Simulation summary

formula, case, functional, remark, result
wurtzite GaN, "(Li_i–Li_Ga) defect complex, charge -1, atom: N with 3 Ga at 1.90 to 1.92 Å and 2 Li at 1.90 to 2.23 Å, 1.9 Å from the defect", PBEsol ΔSCF on r2SCAN geometries, such values missed their lab check, core-level N 1s binding-energy shift (relative to the perfect crystal) -1.04 eV
the gas-phase dissociative ionization e⁻ + WOF4(AsH3) → WF4(AsH3)⁺ + O + 2 e⁻, -, CCSD(T)//ωB97X-D3(BJ), not checked against measurements; some of this molecule's thresholds have a large triples correction, thermochemical threshold energy at 0 K 15.01 eV